## Al₁₂SbP₃As₈ (Cm, no. 8)
PET-MAD-S 1.6 (machine-learned potential) results
Voigt–Reuss–Hill shear modulus: 40.52 GPa
VRH-averaged elastic modulus E: 101.5 GPa
highest zone-center phonon frequency of the computed cell: 409.7 cm⁻¹
enthalpy of mixing ΔH_mix from the Imm2 end members Al₃PAs₂ and Al₃SbAs₂: 8.192 meV atom⁻¹

## FeNi₃Si₂ (Amm2, no. 38)
PET-OMat-S (machine-learned potential) results
Voigt–Reuss–Hill shear modulus: 60.15 GPa
VRH-averaged elastic modulus E: 162.0 GPa
highest zone-center phonon frequency of the computed cell: 383.9 cm⁻¹

## Cd₄SSeTe₂ (Pmm2, no. 25)
Stillinger-Weber (force field) results
Voigt–Reuss–Hill shear modulus: 25.26 GPa
VRH-averaged elastic modulus E: 64.51 GPa
νH: 0.277
speed of sound (longitudinal, polycrystalline): 3.803 km s⁻¹
transverse sound velocity vt of the polycrystalline aggregate: 2.113 km s⁻¹
Debye temperature from elastic constants: 225.7 K

## ScInN₂ (P3m1, no. 156)
PBEsol results
Voigt–Reuss–Hill shear modulus: 47.16 GPa
VRH-averaged elastic modulus E: 127.2 GPa
c11: 225.4 GPa
c12: 124.7 GPa